We ran HSE06-D3(BJ)//r2SCAN+rVV10 on the reaction O-VO(OiPr)2* → O-VO(OH)(OiPr)* + MeCH=CH2 (alkene elimination; following O-H* + VO(OiPr)3 → O-VO(OiPr)2* + iPrOH; the grafted V is bonded to one O of the surface) on α-cristobalite SiO2(101) with 4.9 single silanols per nm² (1.63 nm² cell) (remark: not checked against measurements) and found that its Ea is 1.90 eV and its reverse activation energy from the adsorbed products is 1.15 eV.